{"formula": "InGaZnO4 with an amorphous structure", "case": "Zn atom (bonded to 5 O; 3.16 Å from the defect) at interstitial H (charge -1; as H on metal; nearest metals Ga at 1.6 Å, Zn at 1.8 Å, Zn at 2.9 Å, Zn at 3.2 Å and Zn at 3.3 Å)", "xc": "DFT (r2SCAN)", "remark": "such values missed their lab check; a learned potential made the glass; the structure isn't a minimum in HSE06; usually not the lowest form at this charge", "nuclear quadrupole coupling constant C_Q of ⁶⁷Zn [MHz]": -18.4, "EFG asymmetry parameter η": 0.25}